Formula; Space group; Theory; Result
BaCu2F8; C2, monoclinic; r2SCAN meta-GGA; C46 -2.0 GPa
HfP2S8; P-4n2; r2SCAN+rVV10; "electron DOS effective mass 4.4 mₑ; effective density of states at the conduction band edge at room temperature 2.3e+20 cm⁻³; splitting between the lowest and second-lowest conduction bands 0.00 eV; hole effective mass mp* 1.9 mₑ; hole density-of-states effective mass 6.6 mₑ; effective density of states in the valence band at room temperature 4.3e+20 cm⁻³"
Y8Sb3Te4S; R-3m, rhombohedral; r2SCAN+rVV10; "position of the reflectivity dip 720 nm; reflectivity at the dip wavelength 24 %"
Li3NbO4; C2/m; HSE06 hybrid DFT; computed band gap 3.9 eV